First-principles data

| compound | space group | functional | result |
|---|---|---|---|
| Mg3Be2(CN2)5 | C2/m | r2SCAN | D_calc 2.06 g/cm^3; formation energy ΔE_cp relative to the most competing phases 113 meV per atom; energy of cohesion 5.51 eV/atom |
| Zn₂RhCo | #139 | r2SCAN | formation energy per atom -0.22 eV/atom |
| Sr₄SiSe₂ | #194 | r2SCAN | calculated minimum direct energy gap 0.50 eV |
| CuLi₅O₃ | #66 | r2SCAN | D_calc 3.07 g/cm^3; formation energy ΔE_cp relative to the most competing phases 27 meV per atom; energy of cohesion 3.98 eV/atom |